At the DFT-r2SCAN level, Al3InO6 (C2/m) (remark: doubtful: the cell and its end members may not have kept one structure) shows a mixing energy relative to Al2O3 and In2O3 in the P63/mmc structure of 85.76 meV/atom.